DFT results

Crystal & Space group & System & Method & Longest B bond length in the first coordination shell [Å] & (010) out-of-plane strain [%] \\
\hline
FeCo$_2$NiB$_2$ (iron cobalt nickel boride) & No. 8 & -2% isotropic strain within the (010) plane & DFT-PBEsol & 2.160 & 2.222 \\